First-principles data

formula	symmetry	theory	remark	ΔH_f [eV per atom]	measured
Ru3SnTi2	P-3m1, no. 164	r²SCAN-L	doubtful: it includes the strain energy of another functional's geometry	-0.65	-
AsBa2SbZn	P21/m, no. 11	r2SCAN	-	-1.09	-
NTi	P-62m, no. 189	TPSS	doubtful: it includes the strain energy of another functional's geometry	-1.38	NTi (fcc metal lattice, Fm-3m): formation enthalpy = -337.9 kJ/mol (298 K)
HfTa2W3	P-3m1, no. 164	LDA	doubtful: it includes the strain energy of another functional's geometry	0.03	-
CdCl3	C2, no. 5	PBEsol	-	-0.81	-
Ag3Ir2	R-3m, no. 166	rVV10	doubtful: it includes the strain energy of another functional's geometry	0.29	-
CLaTi	Pmmn, no. 59	r2SCAN	-	-0.53	-
MnHgSeTe	P3m1	r²SCAN+rVV10	not the ground state; doubtful: it includes the strain energy of another functional's geometry	-0.42	-
Al3AsGa4N5P	Cm, no. 8	LDA	doubtful: it includes the strain energy of another functional's geometry	-0.72	-
Ga3W	Pmm2, no. 25	BEEF-vdW	-	0.16	-
BiO4Sb	I41/a, no. 88	r²SCAN+D3(BJ)	-	-1.43	-
LaSn2	I41/amd, no. 141	MACE-MPA-0 (machine-learned potential)	-	-0.54	-
Ti2W3CN4	P3m1	HSE06	doubtful: it includes the strain energy of another functional's geometry	-0.80	-
AuGa2LaZn	I-4m2, no. 119	r2SCAN	-	-0.67	-
Al2B2GaN5	Imm2, no. 44	r2SCAN	-	-1.02	-
InNaSi	P4/nmm, no. 129	PET-OMAD-S (machine-learned potential)	-	0.05	-
HfNSbZr	P-6m2, no. 187	PBEsol	-	-1.19	-
Al4Cl4S3Se	P3m1, no. 156	rSCAN	doubtful: it includes the strain energy of another functional's geometry	-1.47	-
Ag2Br6Te	R-3, no. 148	r²SCAN+D3(BJ)	-	-0.60	-
CdCu2Se2SiTe2	C2, no. 5	SevenNet-0+D3(BJ) (machine-learned potential)	-	-0.23	-
ordered AlAs0.8Sb0.2	R3m, no. 160	HSE06	-	-0.53	-
AlLiO2	R-3m, no. 166	AM05	doubtful: it includes the strain energy of another functional's geometry	-2.53	AlLiO2 (phase not stated): formation enthalpy = -1190 kJ/mol (298 K)
CoIrSi4	R-3m, no. 166	LDA	-	-0.55	-
Hf2AgCu	P4/mmm	optB88-vdW	doubtful: it includes the strain energy of another functional's geometry	-0.01	-
A15 SnV3	-	RPA@r²SCAN	-	-0.18	formation enthalpy = -66.9 kJ/mol (cubic, 298 K)
MnSiY	P4/nmm, no. 129	r2SCAN	-	-0.62	-
Au6Fr2SSe3	Cm, no. 8	PBEsol	-	-0.39	-
CuGa2Pd2Y	P-3m1, no. 164	r2SCAN	-	-0.67	-
Ag4S5Se3Si2Zn2	P1, no. 1	SCAN	doubtful: it includes the strain energy of another functional's geometry	-0.52	-
SrAl2Te4	Cccm	r²SCAN+D3(BJ)-ATM	-	-1.00	-
NiSiZr	C2/m, no. 12	PBEsol	-	-0.89	-
GeHf2O8Pb	Cmmm, no. 65	LDA	doubtful: it includes the strain energy of another functional's geometry	-2.67	-